Simulation summary

[DFT-HSE06] monoclinic hafnium(IV) oxide, Ni_i, total magnetic moment 0 μB for q = 0 and 1 μB for q = -1 (remark: one charge is never the lowest (negative U); such energies were too low in their lab check): vertical photoionization energy (electron release from charge -1) = 1.47 eV